MgTi2Pd4Zn (R-3m)
functional: r²SCAN+SOC
density of states within about 0.4 eV of the Fermi energy: 0.771 states/eV per atom

Ga4Co2Zr3 (C2/m, #12), (110) face, film thickness 14.9 Å
functional: DFT-LDA
workfunction: 4.2 eV

RuO2 (P42/mnm), Ag substituting for Ru, 1 in 8
functional: WC
remark: doubtful: it includes the strain energy of another functional's geometry
substitution energy: 2.9 eV

Zn3HgCd3S7 (R3m, #160), neutral vacancy on the Cd sublattice (site 2 of 3), 42-atom host supercell, chemical potentials taken from the elemental phases
functional: HSE
remark: doubtful: it includes the strain energy of another functional's geometry
formation energy: 4.6 eV